| Crystal | System | Method | Strain energy per atom [meV/atom] | avg. in-plane stress (+ = tension) [GPa] |
|---|---|---|---|---|
| CuAu-ordered Al₀.₅Ga₀.₅N | (001) biaxial strain, ε = +2% | PET-MAD-S 1.6+D3(BJ) (machine-learned potential) | 7.573 | 5.397 |